Crystal  System  Theory  Remark  log10 VP (Pa, 25 °C)  log10 VP (Pa, 50 °C)  log10 VP (Pa, 100 °C)  log10 VP (Pa, 150 °C)  Temperature for a sublimation pressure of 1 Torr [K]
solid C6H17BClN (SMILES CC[N+]([BH2-]Cl)(CC)CC)  molecular crystal, space group P21, 2 formula units per primitive cell  rev-vdW-DF2  this method missed its lab check on differences between like compounds; melting and decomposition are ignored; this functional's sublimation energies depend on the pseudopotentials  -1.3  0.0  2.1  3.7  374